DFT results

With HSE06 ΔSCF on r2SCAN+rVV10 geometries, we obtain for a C atom (in C5HF6O2; bonded to H and 2 C) of reacted hexafluoroacetylacetone (enol) (split into C5HF6O2 (on Hf) and H (on O)) on aminated (001) surface of monoclinic HfO2 with 3.8 bridging NH2 and 3.8 bridging OH groups per nm² (coverage 0.95 × 10¹⁴ cm⁻²) (remark: its lab check passed, but had no case like this; the surface is metastable, as it has a lower form; other products may be lower) a C 1s binding energy (referenced to the vacuum level of the adsorbate-free surface, calibrated to one measured line) of 289.29 eV.
With PBEsol ΔSCF on r2SCAN+rVV10 geometries, we obtain for a C atom (in a molecule with no bond to the surface; bonded to 3 H and C; one of 6 alike) of intact adsorbed W(NtBu)2(NMe2)2 on silylated SiO2 (α-cristobalite, (101) face) with 2.4 –OSi(CH₃)₃ and 2.4 residual OH per nm² (coverage 0.61 × 10¹⁴ cm⁻²) (remark: its lab check passed, but had no case like this; one of several forms of this termination) a C 1s binding energy (referenced to the vacuum level of the adsorbate-free surface, calibrated to one measured line) of 289.23 eV.
With PBEsol ΔSCF on r2SCAN+rVV10 geometries, we obtain for a C atom (bonded to N and 3 C; one of 2 alike) of intact adsorbed W(NtBu)2(NMe2)2 on clean Ir(111) (coverage 0.63 × 10¹⁴ cm⁻²) (remark: its lab check passed, but had no case like this; a charge-transfer final state, so the main line may lie higher) a C 1s core-level binding energy relative to EF (calibrated against one experimental peak) of 286.22 eV.
With RPBE ΔSCF on r2SCAN+rVV10 geometries, we obtain for a C atom (bonded to H, 2 C and Mo; C-C 1.39 to 1.42 Å, C-Mo 2.40 Å; one of 5 alike) of intact adsorbed Mo(C6H6)2 on clean Ru(0001) (coverage 0.99 × 10¹⁴ cm⁻²) (remark: its lab check passed, but had no case like this; partly dissociated, with a bond stretched by over 18%; at best metastable, as a reacted form is lower; a charge-transfer final state, so the main line may lie higher) a C 1s core-level binding energy relative to EF (calibrated against one experimental peak) of 284.81 eV.
With r2SCAN ΔSCF on r2SCAN+rVV10 geometries, we obtain for a C atom (bonded to 2 H, O and C) of intact adsorbed EtOH on bare amorphous Al2O3 (coverage 0.90 per nm²) (remark: one small patch, and a learned potential made the glass; at best metastable, as a reacted form is lower) a C 1s binding energy (referenced to the vacuum level of the adsorbate-free surface, calibrated to one measured line) of 293.28 eV.
With PBEsol ΔSCF on r2SCAN+rVV10 geometries, we obtain for a C atom (bonded to 2 H and 2 C; C-C 1.50 to 1.52 Å) of intact adsorbed Ru(EtCp)2 on bare β-Si3N4 (0001) surface (coverage 0.67 × 10¹⁴ cm⁻²) (remark: its lab check passed, but had no case like this; the surface is metastable, as it has a lower form; partly dissociated, with a bond stretched by over 18%) a C 1s binding energy (referenced to the vacuum level of the adsorbate-free surface, calibrated to one measured line) of 291.53 eV.
With HSE06 ΔSCF on r2SCAN+rVV10 geometries, we obtain for a C atom (in C6H8N, which has no bond to the surface; bonded to 2 C and N) of reacted aniline (turned into C6H8N (with H from the slab, with no bond to the surface)) on GaN(0001) with its top Ga layer fully capped by OH and H2O in a 3:1 ratio (coverage 0.95 × 10¹⁴ cm⁻²) (remark: its lab check passed, but had no case like this; the slab has an unscreened polarization field; the surface is metastable, as it has a lower form; the slab's own field lowers the top's lines by roughly 0.2 eV against the substrate's; other products may be lower) a C 1s binding energy (referenced to the vacuum level of the adsorbate-free surface, calibrated to one measured line) of 291.39 eV.
With PBEsol ΔSCF on r2SCAN+rVV10 geometries, we obtain for a C atom (bonded to H and 2 O, and to Al of the surface) of intact adsorbed HCOOH on bare Al(111) (coverage 0.91 per nm²) (remark: its lab check passed, but had no case like this) a C 1s core-level binding energy relative to EF (calibrated against one experimental peak) of 286.51 eV.
With PBEsol ΔSCF on r2SCAN+rVV10 geometries, we obtain for a C atom (bonded to 3 H and C; one of 2 alike) of intact adsorbed acetone on bare anatase TiO2(101) (coverage 0.86 per nm²) a C 1s binding energy (referenced to the vacuum level of the adsorbate-free surface, calibrated to one measured line) of 291.02 eV.
Calculations on a C atom (in C8H13Pt; bonded to H and 2 C, and to 2 Ta of the surface) of reacted Pt(MeCp)Me3 (split into C8H13Pt (on Ta) and CH3 (on Ta)) on clean Ta(110) (coverage 0.81 × 10¹⁴ cm⁻²) with RPBE ΔSCF on r2SCAN+rVV10 geometries (remark: its lab check passed, but had no case like this; other products may be lower) yield a C 1s core-level binding energy relative to EF (calibrated against one experimental peak) of 284.08 eV.
Calculations on a C atom (in a molecule with no bond to the surface; bonded to 3 H and N; one of 6 alike) of intact adsorbed HfCp(NMe2)3 on Si(100)-(2×1), with one OH and one H on each dimer, and every OH on the same side of the row (coverage 0.85 per nm²) with HSE06 ΔSCF on r2SCAN+rVV10 geometries (remark: its lab check passed, but had no case like this; the surface is metastable, as it has a lower form) yield a C 1s binding energy (referenced to the vacuum level of the adsorbate-free surface, calibrated to one measured line) of 290.42 eV.